We ran r²SCAN+rVV10 with HSE06 band edges on P-3m1 CaMg$_{2}$N$_{2}$(0001)/P4$_{2}$/mnm MgF$_{2}$(100), coincidence cell 2 and found that its valence band offset ΔE$_{v}$ (positive if lower in MgF$_{2}$) is 7.17 eV and its conduction band offset ΔE$_{c}$ (positive if lower in MgF$_{2}$) is 0.842 eV. We ran r²SCAN+rVV10 with HSE06 band edges on P2$_{1}$2$_{1}$2$_{1}$ BaGeO$_{3}$(001)/P-4m2 InGaAs$_{2}$(001) [zincblende (100)] and found that its valence band offset ΔE$_{v}$ (positive if lower in InGaAs$_{2}$) is -3.76 eV and its conduction band offset ΔE$_{c}$ (positive if lower in InGaAs$_{2}$) is 1.19 eV. When Pm-3m KMgF$_{3}$(100)/Pm-3m BaSnO$_{3}$(100), coincidence cell 4 is calculated with r²SCAN+rVV10 with HSE06 band edges, the valence band offset ΔE$_{v}$ (positive if lower in BaSnO$_{3}$) is -2.49 eV and the conduction band offset ΔE$_{c}$ (positive if lower in BaSnO$_{3}$) is 4.72 eV. We ran r²SCAN+rVV10 with HSE06 band edges on P4/nmm SmSF(001) on I41/a SrMoO4(001) (remark: 4f levels left out) and found that its valence band offset ΔE$_{v}$ (positive if lower in SrMoO$_{4}$) is 2.07 eV and its conduction band offset ΔE$_{c}$ (positive if lower in SrMoO$_{4}$) is -1.08 eV. When C2/m Al$_{2}$O$_{3}$(100)/Cmce Bi$_{2}$TeO$_{6}$(110) is calculated with r²SCAN+rVV10 with HSE06 band edges, the valence band offset ΔE$_{v}$ (positive if lower in Bi$_{2}$TeO$_{6}$) is -0.00517 eV and the conduction band offset ΔE$_{c}$ (positive if lower in Bi$_{2}$TeO$_{6}$) is 3.67 eV. We ran r²SCAN+rVV10 with HSE06 band edges on P41212 SiO2(100) on I4/mmm Ba2ZnN2(001) and found that its valence band offset ΔE$_{v}$ (positive if lower in Ba$_{2}$ZnN$_{2}$) is -4.49 eV and its conduction band offset ΔE$_{c}$ (positive if lower in Ba$_{2}$ZnN$_{2}$) is 1.88 eV. When P-43m Cu$_{3}$TaS$_{4}$(110)/P6$_{3}$/mmc WS$_{2}$(0001) is calculated with r²SCAN+rVV10 with HSE06 band edges, the valence band offset ΔE$_{v}$ (positive if lower in WS$_{2}$) is 0.341 eV and the conduction band offset ΔE$_{c}$ (positive if lower in WS$_{2}$) is 1.68 eV. When Fm-3m NaCl(100)/P-4m2 Ga$_{2}$AsP(001) [zincblende (100)] is calculated with r²SCAN+rVV10 with HSE06 band edges, the valence band offset ΔE$_{v}$ (positive if lower in Ga$_{2}$AsP) is -3.67 eV and the conduction band offset ΔE$_{c}$ (positive if lower in Ga$_{2}$AsP) is 1.26 eV. When Cmce KO(110) on Fm-3m SrO(100) is calculated with r²SCAN+rVV10 with HSE06 band edges, the valence band offset ΔE$_{v}$ (positive if lower in SrO) is 0.384 eV and the conduction band offset ΔE$_{c}$ (positive if lower in SrO) is -0.153 eV. When P-3m1 Rb$_{2}$PtC$_{2}$(10-10)/P-3m1 ZrS$_{2}$(0001) is calculated with r²SCAN+rVV10 with HSE06 band edges, the valence band offset ΔE$_{v}$ (positive if lower in ZrS$_{2}$) is 1.43 eV and the conduction band offset ΔE$_{c}$ (positive if lower in ZrS$_{2}$) is 1.25 eV. We ran r²SCAN+rVV10 with HSE06 band edges on Fddd Sc$_{2}$S$_{3}$(111)/Fm-3m LiH(100) and found that its valence band offset ΔE$_{v}$ (positive if lower in LiH) is -0.877 eV and its conduction band offset ΔE$_{c}$ (positive if lower in LiH) is -2.91 eV. We ran r²SCAN+rVV10 with HSE06 band edges on P-3m1 CaZn$_{2}$As$_{2}$(10-11)/I-42d ZnCN$_{2}$(110) and found that its valence band offset ΔE$_{v}$ (positive if lower in ZnCN$_{2}$) is 2.88 eV and its conduction band offset ΔE$_{c}$ (positive if lower in ZnCN$_{2}$) is -0.827 eV.